First-principles data

| compound | symmetry | theory | result |
|---|---|---|---|
| AuV2Te6 | C2/m | r²SCAN+rVV10 | mean Bader basin volume (Au) 24.7 Å³; mean Bader basin volume (V) 11.7 Å³; mean Bader basin volume (Te) 31.7 Å³ |
| ZrNiIn | Pmma | DFT-r2SCAN | formation energy -0.5 eV per atom |
| La12Zn5Sn | Immm | DFT-r2SCAN | states at the Fermi level per eV per atom of its element (La 5d) 1.07; states at the Fermi level per eV per atom of its element (La 4f) 0.11; states at the Fermi level per eV per atom of its element (Zn 3d) 0.015; states at the Fermi level per eV per atom of its element (Sn 5s) 0.026; states at the Fermi level per eV per atom of its element (Sn 5p) 0.46 |
| La4ZnGaO | Cmcm | DFT-r2SCAN | states at the Fermi level 0.73 per eV per atom |